LAK on r2SCAN geometries run on amorphous In-Ga oxide (In:Ga = 2:1), In atom (bonded to 6 O; 3.44 Å from the defect) at an O vacancy holding one H (charge +1; as H on metal; the missing O was bonded to 4 In; nearest metals In at 2.0 Å, In at 2.2 Å, In at 2.3 Å, In at 2.6 Å and In at 3.6 Å) (remark: such values missed their lab check, which had only other elements; a learned potential made the glass) finished: ¹¹⁵In quadrupolar coupling constant C_Q = -184 MHz
DD-r2SCAN run on alpha-quartz SiO2 (space group #154), substitutional As impurity at the Si site adjacent to a substitutional Al impurity at the Si site (As_Si–Al_Si), net spin 1 μB at charge +1 and 0 μB at charge 0 (remark: such values missed their lab check) finished: relaxation energy in charge state +1, from the equilibrium geometry of charge state 0 = 1.48 eV, Huang–Rhys factor S for relaxation in charge state +1 from the geometry of charge state 0 = 28, effective vibrational quantum ħΩ at charge +1 along the generalized coordinate Q between charge states +1 and 0 = 45 meV, relaxation energy in charge state 0, from the equilibrium geometry of charge state +1 = 1.81 eV, Huang–Rhys factor S for relaxation in charge state 0 from the geometry of charge state +1 = 29, effective vibrational quantum ħΩ at charge 0 along the generalized coordinate Q between charge states +1 and 0 = 56 meV
transition-state theory on r2SCAN+rVV10 run on Si-rich hydrogenated amorphous silicon nitride (a-SiN:H, 13 at.% H, Si52N56H16 supercell), reaction Si-H + NH3 → Si-NH2 + H2 of one molecule with one Si-H bond, at one 1.49 Å bond picked as typical, with the attacked Si bonded to 1 H, 2 N and 1 Si, and the leaving H to 1 Si (remark: not checked against measurements; the glass is a bond-switching model; a higher saddle may lie on the way; no tunnelling or back reaction) finished: log10 of the pre-exponential factor in s⁻¹ at 25 °C, including the zero-point contribution = 14.6, log10 of the rate constant in s⁻¹ from the pre-reaction complex at 400 °C = 10.2, log10 of the rate in s⁻¹, normalized per bond, at the equilibrium gas loading for 1 bar and 400 °C = -6.3, log10 of the pre-exponential factor in s⁻¹ at 400 °C, including the zero-point contribution = 13.9, log10 of the rate constant in s⁻¹ from the pre-reaction complex at 900 °C = 11.6, log10 of the rate in s⁻¹, normalized per bond, at the equilibrium gas loading for 1 bar and 900 °C = -1.4
rev-vdW-DF2 run on Al(CH3)2Cl* → Al(CH3)2* + Cl* over Al-terminated Al3Ta(110) in the presence of 8.6 CH3O per nm², 1.4 nm² cell (remark: the layer has a lower arrangement that the search missed; the saddle has no imaginary mode on a rigid slab; the surface itself rearranges; the layer rearranges into a higher form than its reference, and a lower one may exist) finished: TS Al···Cl distance (bond cleavage) = 3.25 Å, q_Bader(ads) at the TS = -0.87 e, E_ZPE(TS) − E_ZPE(IS) = 0.06 eV